First-principles data

[HSE06] alpha-quartz GeO2 in P3121, Hf on Ge's site next to Hf on Ge's site, charge +1, spin 1/2, about C1 symmetry, nucleus: O with 1 Ge at 1.73 Å and 1 Hf at 1.92 Å, 2.68 Å from the atom with the most spin (remark: a lower, rearranged state exists): net p spin on the atom (in its PAW sphere) = 0.033 electrons
[HSE06] alpha-Al₂O₃, complex of a Mg-on-Al substitution and a Zr-on-Al substitution, charge +1, spin 1/2, about C1 symmetry, nucleus: O with 3 Al at 1.84 to 2.02 Å and 1 Mg at 2.37 Å, with the most spin: net p spin on the atom (in its PAW sphere) = 0.508 electrons
[HSE06] monoclinic HfO₂ in P2₁/c, complex of a Ba-on-Hf substitution and a S-on-O substitution, charge -1, spin 1/2, on the O site with 3 Hf at a mean 2.08 Å, about C1 symmetry, nucleus: O with 3 Hf at 2.06 to 2.25 Å and 1 S at 2.31 Å, 2.31 Å from the atom with the most spin (remark: this charge is never the stable one): net p spin on the atom (in its PAW sphere) = 0.250 electrons
[HSE06] antiferrodistortive SrTiO₃, Ag-on-Ti substitution, charge 0, spin 1/2, about C1 symmetry, nucleus: O with 1 Ag at 1.97 Å, 1 Ti at 2.03 Å and 3 Sr at 2.60 to 2.77 Å, 1.97 Å from the atom with the most spin (remark: this charge is never the stable one; some of the distortion may be the host's own): net p spin on the atom (in its PAW sphere) = 0.036 electrons
[HSE06] monoclinic ZrO₂, vanadium-on-Zr substitution, charge -2, spin 3/2, about C1 symmetry, nucleus: O with 2 Zr at 1.99 to 2.08 Å and 1 V at 2.17 Å, 2.17 Å from the atom with the most spin: net p spin on the atom (in its PAW sphere) = -0.005 electrons
[HSE06] beta-Si3N4 in P63/m, B on Si's site next to Ge on Si's site, charge 0, spin 1/2, about Cs symmetry, nucleus: N with 3 Si at 1.74 to 1.75 Å, 2.81 Å from the atom with the most spin, mean of 2 alike: net p spin on the atom (in its PAW sphere) = 0.059 electrons
[HSE06] 2H-AlN, complex of a S-on-N substitution and a S-on-N substitution, charge -1, spin 1/2, about Cs symmetry, nucleus: N with 4 Al at 1.85 to 1.91 Å, 3.25 Å from the atom with the most spin: net p spin on the atom (in its PAW sphere) = 0.027 electrons
[HSE06] wurtzite GaN in P6₃mc, complex of a Cd-on-Ga substitution and a Cd-on-Ga substitution, charge -1, spin 1/2, about Cs symmetry, nucleus: N with 2 Ga at 1.89 Å and 2 Cd at 2.19 Å, with the most spin: net p spin on the atom (in its PAW sphere) = 0.409 electrons
[HSE06] cubic In₂O₃, complex of a Mg-on-In substitution and a Si-on-In substitution, charge +1, spin 1/2, on the In site with 6 O at a mean 2.18 Å and the In site with 6 O at a mean 2.19 Å, about C1 symmetry, nucleus: O with 1 Si at 1.68 Å and 1 In at 2.34 Å, 2.62 Å from the atom with the most spin (remark: a lower, rearranged state exists): net p spin on the atom (in its PAW sphere) = 0.056 electrons
[HSE06] ordered Hf₀.₅Zr₀.₅O₂ in Pc, complex of an Al-on-Zr substitution and a N-on-O substitution, polar orthorhombic phase, Hf and Zr in alternate (001) planes, charge -1, spin 1/2, on the O site with 1 Hf and 2 Zr at a mean 2.11 Å, about C1 symmetry, nucleus: O with 2 Hf at 2.12 to 2.27 Å and 2 Zr at 2.14 to 2.28 Å, 2.91 Å from the atom with the most spin: net p spin on the atom (in its PAW sphere) = 0.013 electrons
[HSE06] rutile SnO₂ in P4₂/mnm, complex of a N-on-O substitution and a Zn-on-Sn substitution, charge +2, spin 1/2, about C1 symmetry, nucleus: O with 1 N at 1.36 Å and 2 Sn at 2.21 to 2.26 Å, 1.36 Å from the atom with the most spin: net p spin on the atom (in its PAW sphere) = 0.052 electrons
[HSE06] β-Ga₂O₃ in C2/m, complex of a Mg-on-Ga substitution and a Zn-on-Ga substitution, charge 0, spin 1, on the Ga site with 4 O at a mean 1.84 Å and the Ga site with 6 O at a mean 2.00 Å, about C1 symmetry, nucleus: O with 3 Ga at 1.86 to 2.00 Å, 2.49 Å from the atom with the most spin (remark: the ground state is unsure): net p spin on the atom (in its PAW sphere) = 0.123 electrons
[HSE06] h-BN in P63/mmc, Mg on B's site next to Mg on B's site, at the measured lattice, charge -1, spin 1/2, about C1 symmetry, nucleus: N with 2 B at 1.40 Å and 1 Mg at 1.94 Å, 2.73 Å from the atom with the most spin (remark: this charge is never the stable one): net p spin on the atom (in its PAW sphere) = 0.038 electrons
[HSE06] rutile (TiO₂), complex of a Mg-on-Ti substitution and a vacant O site, charge +1, spin 1/2, about C1 symmetry, nucleus: O with 3 Ti at 1.93 to 2.14 Å, 2.58 Å from the atom with the most spin (remark: this charge is never the stable one): net p spin on the atom (in its PAW sphere) = 0.052 electrons
[HSE06] wurtzite ZnO in P6₃mc, complex of a Cu-on-Zn substitution and a N-on-O substitution, charge +3, spin 1/2, about Cs symmetry, nucleus: O with 1 N at 1.25 Å, 1.25 Å from the atom with the most spin (remark: may be spin-contaminated): net p spin on the atom (in its PAW sphere) = 0.364 electrons
[HSE06] InGaZnO₄ in P2/m, complex of a Li-on-Zn substitution and a Mg-on-Zn substitution, Ga and Zn ordered in rows, charge 0, spin 1/2, about C1 symmetry, nucleus: O with 2 Ga at 1.86 to 2.11 Å and 2 Zn at 2.03 to 2.04 Å, 2.65 Å from the atom with the most spin: net p spin on the atom (in its PAW sphere) = 0.047 electrons
[HSE06] MgO in Fm-3m, Fe on Mg's site, charge 0, spin 2, about C2h symmetry, nucleus: O with 5 Mg at 2.06 to 2.10 Å and 1 Fe at 2.15 Å, 2.15 Å from the atom with the most spin, mean of 4 alike: net p spin on the atom (in its PAW sphere) = 0.034 electrons
[HSE06] C-type Y₂O₃, complex of a Ge-on-Y substitution and a H interstitial, charge -1, spin 1/2, on the Y site with 6 O at a mean 2.28 Å, about C1 symmetry, nucleus: O with 1 H at 0.99 Å and 3 Y at 2.28 to 2.38 Å, 3.23 Å from the atom with the most spin (remark: this charge is never the stable one): net p spin on the atom (in its PAW sphere) = 0.029 electrons
[HSE06] hexagonal La2O3 in P-3m1, Y on La's site next to interstitial O, charge -1, spin 1/2, about Cs symmetry, nucleus: O with 4 La at 2.28 to 2.44 Å and 1 O at 2.51 Å, 2.51 Å from the atom with the most spin (remark: this charge is never the stable one): net p spin on the atom (in its PAW sphere) = 0.021 electrons
[HSE06] HfSiO4 in I41/amd, Ti on Hf's site next to Y on Hf's site, charge 0, spin 1/2, about C1 symmetry, nucleus: O with 1 Si at 1.67 Å, 1 Ti at 2.04 Å and 1 Hf at 2.69 Å, 2.21 Å from the atom with the most spin: net p spin on the atom (in its PAW sphere) = 0.364 electrons